Calculated properties

Formula; Symmetry; Case; Method; Remark; Result
Li2CsSb; Amm2; -; GGA-PBEsol; doubtful; hole mass (harmonic mean over directions) 0.362 m_e
ordered MgSe0.75Te0.25; Cm; +1% uniaxial strain along [010], other dimensions held; r²SCAN; -; "energy relative to the unstrained cell 0.604 meV/atom; uniaxial stress, positive in tension 0.685 GPa"
HfRuIrAl; F-43m; -; LDA; -; formation energy -0.92 eV/atom
PbBa2F6; Immm; -; r²SCAN+rVV10; -; formation energy -3.67 eV/atom